DFT results

| Crystal | Space group | Functional | Result |
|---|---|---|---|
| Li3Ba2MgBi4 | P-4m2 | r2SCAN+rVV10 | principal component of the electric field gradient at the barium site 2.81 ×10²¹ V/m²; electric field gradient asymmetry η at the barium nucleus 0.51; magnitude of C_Q(Ba) 16.0 MHz; highest-frequency Ba NQR line 8.36 MHz; principal component of the electric field gradient at the magnesium site 0.15 ×10²¹ V/m²; electric field gradient asymmetry η at the magnesium nucleus 0.00 |
| SrIrPdGaSn | P4/nmm | r2SCAN meta-GGA | magnitude of C_Q(Pd) 52.9 MHz; highest-frequency Pd NQR line 15.9 MHz; principal component of the electric field gradient at the gallium site -1.42 ×10²¹ V/m²; electric field gradient asymmetry η at the gallium nucleus 0.00; magnitude of C_Q(Ga) 5.86 MHz; highest-frequency Ga NQR line 2.93 MHz |